[HSE06@PBE] MgH4ZnO4, 2D sheet: ionization energy = 5.56 eV
[LDA] Ca3BN3(110) (space group P4/mmm), d_slab = 10.1 Å: ionization energy = 3.14 eV
[WC] AlB2N3(100) (space group I-4m2), d_slab = 8.1 Å: ionization energy = 5.45 eV
[LDA] Na4H3F(110) (space group P4/mmm), d_slab = 4.8 Å: ionization energy = 4.54 eV
[PBEsol] wurtzite GaSb(11-20), d_slab = 6.5 Å: ionization energy = 4.95 eV; vs measured: GaSb (F-43m): ionisation energy = 4.8 eV (photoemission threshold)
[PBEsol] ZrTiO4 (space group C2/m), (100) surface, 15.2 Å film: ionization energy = 6.04 eV
[LDA] hexagonal ZnSe(10-10), d_slab = 7.0 Å: ionization energy = 5.92 eV; vs measured: ZnSe (F-43m): ionisation energy = 6.82 eV (vacuum-cleaved surface)
[HSE06@PBE] PbS(11-20) (space group P63mc), d_slab = 4.1 Å: ionization energy = 5.30 eV; vs measured: PbS (Fm-3m): ionisation energy = 5 eV (photoemission threshold)
[r2SCAN] W2Se3S (space group Cm), 2D sheet, thickness 1 layer (remark: doubtful): ionization energy = 5.61 eV
[optB88-vdW] WMoSe4 (space group C2/m), 2D sheet, thickness 1 layer: ionization energy = 5.46 eV
[r2SCAN] cubic GeTe(100) (space group Fm-3m), d_slab = 17.9 Å: ionization energy = 4.36 eV
[PBE] Al4PAs2Sb(11-20) (space group R3m), d_slab = 10.2 Å: ionization energy = 5.00 eV
[LDA] CrFeBr6 (space group R3), 2D sheet, thickness 1 layer (remark: not the ground state): ionization energy = 6.35 eV
[PBEsol] SrAl2Si2(11-20) (space group P-3m1), d_slab = 4.2 Å: ionization energy = 4.10 eV
[RPBE] TiO2 (space group Pnma), (010) surface, 5.7 Å film: ionization energy = 7.68 eV; vs measured: TiO2 (phase not stated): ionisation energy = 7.3 eV
[PBE] InGaZnO4(11-20) (space group R3m), d_slab = 8.2 Å: ionization energy = 5.95 eV